Simulation summary

| crystal | space group | method | average volume per atom [Å3/atom] |
|---|---|---|---|
| Ag4TeSeS6 | P1 | HSE06 hybrid DFT | 23.8 |